{"formula": "RhCo2Al3", "sg": "P4/mmm", "case": "(110) surface, 4.1 Å film", "xc": "PBEsol", "computed band gap [eV]": 0.0}